Simulation summary

tetragonal Mo₄Rh₅Zn [P4/mmm] was studied in r2SCAN (remark: metallic, and in good metals electrons carry most of the heat), where its bulk over shear modulus equals 1.91, its longitudinal sound speed equals 6.33 km/s, its transverse sound speed equals 3.51 km/s, its mean sound speed equals 3.91 km/s, its Debye temperature equals 480 K and its minimum lattice thermal conductivity equals 1.3 W/(m K).
Sr2AgGa4Sn3 [P-4m2] was studied in r2SCAN, where its absorption of a small sphere in water (400 to 700 nm) equals 13 μm²/μm³ and its absorption of a small sphere in water (700 to 1350 nm) equals 4.3 μm²/μm³.
Within r2SCAN, Sr2EuMoO6 [P21/c] is found to have an elastic constant (C46) of 7.3 GPa.
monoclinic CaSn₃Se₄ [Pm] was studied in r2SCAN+rVV10, where its hydrostatic bulk modulus equals 38.9 GPa.